formula; symmetry; case; method; remark; result
Pb2FeN2; I4/mmm; -; TPSS; not the ground state; "average DOS within approximately ±0.2 eV of the Fermi level 0.501 states/eV per atom; spin polarisation near the Fermi level -4.18 %; maximum spin magnetic moment on a single atom 2.768 μ_B"
hexagonal WCr3N4; P-6m2; -2.4% biaxial strain parallel to (11-20), zero out-of-plane strain; PBE; doubtful; "average DOS within approximately ±0.2 eV of the Fermi level 0.630 states/eV per atom; ΔE vs. the undeformed cell 29.98 meV per atom; mean in-plane stress σ_∥ (positive = tensile) -23.85 GPa"
Au3Cu3Sn2; P-6m2; -; revPBE+SOC; -; average DOS within approximately ±0.2 eV of the Fermi level 0.274 states/eV per atom
NbN; P63mc; -; PBEsol; -; "average DOS within approximately ±0.2 eV of the Fermi level 0.291 states/eV per atom; mean carrier speed at the Fermi energy 3.295 10⁵ m/s"
orthorhombic SnAl2; Immm; pressure: 1 GPa; PBE; -; "average DOS within approximately ±0.2 eV of the Fermi level 0.445 states/eV per atom; mean carrier speed at the Fermi energy 14.05 10⁵ m/s"
tetragonal Co2Cu3Al5; P4/mmm; -; PBE; doubtful: the k-mesh, or the interpolation on it, may be too coarse; "average DOS within approximately ±0.2 eV of the Fermi level 0.339 states/eV per atom; spin polarisation near the Fermi level 14.66 %"
rhombohedral Ti2CN; R-3m; [0001]–[11-20] shear strain: +4.5%; PBEsol; -; "average DOS within approximately ±0.2 eV of the Fermi level 0.321 states/eV per atom; mean carrier speed at the Fermi energy 6.062 10⁵ m/s; ΔE vs. the undeformed cell 13.52 meV per atom; tangential stress 9.856 GPa"
Zr4Al2CN; P-3m1; -4.5% uniaxial strain along [11-20]; PBEsol; -; "average DOS within approximately ±0.2 eV of the Fermi level 0.374 states/eV per atom; ΔE vs. the undeformed cell 26.69 meV per atom; uniaxial normal stress (compression negative) -11.53 GPa"